- GeSi2N4 (P21/m), (010) surface, 7.5 Å film: SevenNet-0 (machine-learned potential) E_surf 2.32 J/m2
- NiAs-type IrSn (11-20) surface, slab thickness = 6.1 Å: PBE E_surf 1.40 J/m2
- Ca-Au-Mg compound Ca6AuMg (#12), (010) facet, slab thickness = 8.7 Å: PBE E_surf 0.36 J/m2
- CdSn2O3 (C2/m), (100) surface, 4.6 Å film: vdW-DF-C09 (remark: doubtful: it includes the strain energy of another functional's geometry) E_surf 0.86 J/m2
- BiSi2NbO8 (100) surface (#119), slab thickness = 6.8 Å: r²SCAN E_surf 0.57 J/m2
- stannite Cu2CdGeSe4 (100) surface (#121), slab thickness = 14.3 Å: r²SCAN (remark: doubtful: it includes the strain energy of another functional's geometry) E_surf 0.72 J/m2
- WN (P63/mmc), (10-10) surface, 4.9 Å film: PBEsol E_surf 1.42 J/m2
- zirconium titanium oxide ZrTiO4 (#119), (100) facet, slab thickness = 7.7 Å: MACE-MPA-0 (machine-learned potential) E_surf 0.54 J/m2
- Al5P2As3 (010) surface (#8), slab thickness = 5.9 Å: PBEsol E_surf 0.93 J/m2
- NaBS2 (P21/c), (010) surface, 8.2 Å film: RPBE (remark: doubtful: it includes the strain energy of another functional's geometry) E_surf 0.28 J/m2
- Fe-Co-Pt compound FeCoPt (#44), (100) facet, slab thickness = 6.6 Å: PBE (remark: doubtful: it includes the strain energy of another functional's geometry) E_surf 2.07 J/m2
- lead oxide Pb2O3 (#63), (010) facet, slab thickness = 11.1 Å: vdW-DF2 (remark: doubtful: it includes the strain energy of another functional's geometry) E_surf 0.66 J/m2
- BaNCSCl (010) surface (#11), slab thickness = 9.3 Å: LAK (remark: doubtful: it includes the strain energy of another functional's geometry) E_surf 0.37 J/m2
- insizwaite (PtBi2), (001) facet, slab thickness = 6.7 Å: PBEsol E_surf 0.68 J/m2
- lithium aluminum sulfide LiAlS2 (#160), (11-20) facet, slab thickness = 7.5 Å: vdW-DF-cx (remark: doubtful: it includes the strain energy of another functional's geometry) E_surf 0.55 J/m2
- manganese cobalt arsenide MnCoAs (#129), (100) facet, slab thickness = 3.6 Å: PET-OMat-S (machine-learned potential) E_surf 1.35 J/m2